[DFT (PBEsol)] S at the Ru(0001)/Si-terminated 3C-SiC(111) coincidence interface, solute coverage 1 atom per 0.76 nm², 4:3 coincidence cell, 30° rotation, SiC strained 1.4% and 1.4% (remark: the same calculation in r2SCAN missed its lab check; an idealized interface, with no sites tried inside the SiC): Rice-Wang ΔW_sep per solute, solute retained on the cleaved Ru surface (< 0 embrittling) = -3.54 eV
[HSE06 hybrid DFT] ZrSiO4 [I41/amd, no. 141], N_{O}-Vac_{O}, lowest-energy structure taken separately for each charge (remark: not checked against measurements): ΔE_form at ε_vol = -1.5% (hydrostatic), q = -1, E_F at VBM = -13 meV, ΔE_form at ε_vol = +1.5% (hydrostatic), q = -1, E_F at VBM = -1 meV, change in defect formation energy at -2% biaxial strain in the (001) plane for charge state -1, with the Fermi level at the VBM = -15 meV, change in defect formation energy at +2% biaxial strain in the (001) plane for charge state -1, with the Fermi level at the VBM = -66 meV, change in defect formation energy at -1% strain under uniaxial stress along [100] for charge state -1, most favorable orientation, Fermi level at the VBM = -9 meV, change in defect formation energy at +1% strain under uniaxial stress along [100] for charge state -1, most favorable orientation, Fermi level at the VBM = -18 meV